- In31 P32 W1 (P-43m, cubic): r2SCAN+rVV10 net moment 0.0 μB per atom
- (0001)-oriented As2 Ge4 Te7 surface (R-3m, rhombohedral): r2SCAN+D4 surface energy 0.1 J/m²